CaTiVCo$_{2}$Sb$_{3}$ (P3m1) by r2SCAN -> shear modulus 54 GPa, Young's modulus 136 GPa
AgNiCoO$_{4}$ (P2$_{1}$), temperature: 300 by HSE06 -> lattice thermal conductivity in its best direction at 300 K by the Boltzmann equation in HSE06 65.70 W/(m K), mean lattice thermal conductivity with one isotope of each element at 300 K by the Boltzmann equation in HSE06 48.92 W/(m K), share of the heat-carrying phonons' scattering that is by four-phonon collisions at 300 K by the Boltzmann equation in HSE06 7.2 %, free path beyond which half of the heat is carried at 300 K by the Boltzmann equation in HSE06 56.5 nm, lattice thermal conductivity along a at 300 K by the Boltzmann equation in HSE06 65.70 W/(m K), lattice thermal conductivity along b at 300 K by the Boltzmann equation in HSE06 10.69 W/(m K)
Al$_{3}$BC (P6$_{3}$/mmc) by r2SCAN -> bulk modulus 153 GPa
Ca$_{3}$FeN$_{3}$ (P6$_{3}$/m), (10$\bar{1}$2) facet by r2SCAN -> surface energy 1.07 J/m²